Calculated properties

Calculations on a (10-10)-oriented surface of cesium manganese tribromide [P63/mmc] (19.6 Å film) with HISS (remark: not the ground state) yield an electron affinity of 1.6 eV.
With HSE, we obtain for a (100)-oriented surface of GaIn4As4Sb [I-4m2] (6.5 Å film) an electron affinity of 4.4 eV.
With GGA-PBEsol, we obtain for a (100)-oriented surface of AgLi2AsS4 [I-42m] (11.1 Å film) an electron affinity of 4.5 eV.
Calculations on a (11-20)-oriented surface of NiPtHf2Si2 [R3m] (4.2 Å film) with HSE yield an electron affinity of 3.5 eV.